Calculated properties

Calculations on the (301) facet of Be4CdTe5 (space group P21) with r2SCAN+rVV10 yield a surface formation energy of 0.46 J/m².